DFT results

formula; case; theory; remark; adatom detachment energy (one atom, final state an isolated adatom) [eV]
a 5-atom Zn cluster on bare Ge(100), with buckled dimers (p(2×2)); lowest form found, unreacted with the surface; r²SCAN+rVV10; "this method missed its lab check; may include a change of the surface itself"; 0.64
Bi cluster with 4 atoms on Pt(111); best structure from the search, no reaction with the substrate; r²SCAN+rVV10; "this method missed its lab check; a larger cell may hold a lower, longer shape; the program warned about an electronic state"; -0.38